Computed values

| Compound | Symmetry | Case | experiment | Theory | Remark | Result |
|---|---|---|---|---|---|---|
| Cu | - | vacancy-assisted diffusion of substitutional Ga on Cu sites | Cu (Fm-3m): activation energy of diffusion = 45.9 kcal/mol (for Ga, radioactive tracer) | r2SCAN | - | E_m (3D) 0.82 eV; peak energy of the highest guest-atom jump 0.56 eV; E_a for diffusion 1.83 eV; energy of vacancy formation 1.18 eV; solute–vacancy binding energy E_b (E_b > 0 for attraction) 0.17 eV |
| As2S2.25Se0.75 | P21/c, monoclinic | disordered solid solution | - | HSE06 | - | theoretical VBM–CBM gap 2.49 eV |
| orthorhombic ReCsO4(101) slab | - | O termination above Cs, from the bulk band edges | - | r2SCAN | - | E_vac − E_CBM 2.25 eV |
| rock-salt PbTe | Fm-3m | self-trapped hole | - | r2SCAN+rVV10 | no self-trapped carrier was found | trapping energy 0.00 eV |